Calculated properties

When Ag5PS4Cl2 (space group Amm2) is calculated with DFT-r2SCAN, the chlorine 3p band centre (filled states only, valence band top at zero) is -3.00 eV.
We ran r2SCAN+rVV10 on C5H8N2O (space group P-1) and found that its C 2p PDOS per atom integrated over occupied states is 2.7, its carbon 2p band centre (filled states only, valence band top at zero) is -4.37 eV, its H 1s PDOS per atom integrated over occupied states is 0.7, its hydrogen 1s band centre (filled states only, valence band top at zero) is -5.49 eV, its O 2p PDOS per atom integrated over occupied states is 4.7 and its oxygen 2p band centre (filled states only, valence band top at zero) is -2.42 eV.
We ran DFT-r2SCAN on MnAu6Sn (space group P4/mmm) and found that its Mn 3d PDOS per atom integrated over occupied states is 5.4, its occupied Mn 3d band center relative to the Fermi level is -3.69 eV, its Au 5d PDOS per atom integrated over occupied states is 9.7, its occupied Au 5d band center relative to the Fermi level is -4.64 eV, its Sn 5s PDOS per atom integrated over occupied states is 1.7 and its occupied Sn 5s band center relative to the Fermi level is -7.31 eV.
When Lu2CI2 (space group P-3m1) is calculated with r2SCAN+rVV10 shifted to the HSE06 gap, the ordinary refractive index at 589 nm is 3.07 and the refractive index n in the crystallographic c direction at λ = 589 nm is 2.91.
When NpTaO6 (space group C2/m) is calculated with r2SCAN shifted to the HSE06 gap, the refractive index extrapolated to infinite wavelength is 2.38, the high-frequency dielectric constant ε∞ is 5.68, the index of refraction at 589 nm is 2.56, the Δn(λ → ∞) is 0.022, the Δn(589 nm) is 0.032 and the direct optical absorption onset E_onset at 1 μm⁻¹ is 3.24 eV.
When Sr2Rh4PtSn3 (space group P-4m2) is calculated with DFT-r2SCAN, the volume is 21.4 Å³/atom.
When BaAgSi2 (space group Cmcm) is calculated with DFT-r2SCAN, the stiffness matrix element C11 is 89.3 GPa, the stiffness matrix element C12 is 40.0 GPa, the stiffness matrix element C13 is 34.0 GPa, the stiffness matrix element C22 is 125 GPa, the stiffness matrix element C23 is 43.2 GPa and the stiffness matrix element C33 is 102 GPa.
We ran r2SCAN+rVV10 on AlReCl8 (space group Cmcm) and found that its valence band edge splitting ΔEv between spin channels is 1.25 eV and its E_CBM(opposite spin) − E_CBM is 0.60 eV.